First-principles data

We ran r2SCAN on Fe_i in alpha-alumina (neutral defect with 2 unpaired electrons) and found that its on-site force constant of Fe along the softest direction is 8.9 eV/Å², its Fe self-force constant in the principal direction of intermediate stiffness is 8.9 eV/Å² and its on-site force constant of Fe along the stiffest direction is 25.2 eV/Å².